Simulation summary

Within DFT-PBE, V2Ni (Fm-3m) is found to have a density of states within about 0.2 eV of the Fermi energy of 1.933 states/eV per atom, a mean carrier speed at the Fermi energy of 2.313 10⁵ m/s, an elastic stiffness constant C11 of 183.7 GPa, an elastic stiffness constant C12 of 143.5 GPa and an elastic stiffness constant C44 of -6.48 GPa.
rhombohedral Ru2NiCu (R3m, #160) was studied in WC, where its density of states within about 0.2 eV of the Fermi energy equals 1.127 states/eV per atom and its mean carrier speed at the Fermi energy equals 3.330 10⁵ m/s.